First-principles data

Compound; Space group; Case; Method; Result
RuBiK₂O₆; R3̄; -; DFT-r2SCAN; "largest atom-resolved magnetic moment 1.38 μ_B; saturation magnetisation μ_0M_s 0.00 T; magnetic energy difference ΔE = E_other − EFM (lowest-energy other order) -241 meV per magnetic atom"
NbInSr₂O₆; Fm3̄m; -; r²SCANh; net spin moment 0.00 μ_B/atom
NS₂O₂; Cm; -; r²SCAN+D4; net spin moment 0.00 μ_B/atom
BaCdAu₂C₆N₆; P1; gap: HSE06, wavelength: 589, thickness: 500; r²SCAN with independent particles and HSE06's gap, at 589 nm; "refractive index n at 589 nm (below the direct band gap) 1.89; refractive-index anisotropy Δn at 589 nm (when below the direct energy gap) 0.235"
Co₂Ca₂Si; C2/c; -; DFT-r2SCAN; atomic volume 18.7 Å^3/atom
rock-salt LuSe; Fm-3m; -; DFT-r2SCAN; "theoretical density 9.57 g/cc; atomisation energy per atom 5.19 eV per atom; total density of states (TDOS) at EF 0.462 per eV per atom"
MnCl₃; Fddd; -; DFT-PBE; "theoretical density 2.57 g/cc; energy above the lowest-energy combination of other phases 6 meV atom⁻¹; atomisation energy per atom 3.06 eV per atom"
Au₃Cu₃Ge; R3̄m; -; DFT-r2SCAN; "modulus of rigidity 32 GPa; modulus of elasticity 88 GPa"
cubic perovskite FeCaO₃; Pm3̄m; -; DFT-r2SCAN; net spin moment 0.76 μ_B/atom
ZnBa₂F₆; I4/mmm; -; r²SCAN+rVV10; net spin moment 0.00 μ_B/atom
Hg3Cl2; I4/mmm; -; DFT-HSE06; theoretical energy gap 2.44 eV
Ag₂NaPO₄; I4̄2m; -; DFT-HSE06; net spin moment 0.00 μ_B/atom